Calculated properties

crystal & case & functional & remark & minimum bond distance r$_{min}$(Mo–Mo) [Å] & longest Mo–Mo bond length [Å] & Mo–C(ads) bond length [Å] \\
\hline
bare Mo(110) slab & surface Mo atom (bonded to 10 Mo, and to C of the adsorbate; 0.1 Å above the adsorbate-free surface's top heavy atom; one of 2 alike) beside reacted tricarbonyl(2,3-dimethylbutadiene)ruthenium (split into C8H10O2Ru (on Mo) and CO (on Mo)), adsorption density 0.89 nm⁻² & r²SCAN+rVV10 & other products may be lower & 2.63 & 3.15 & 2.12 \\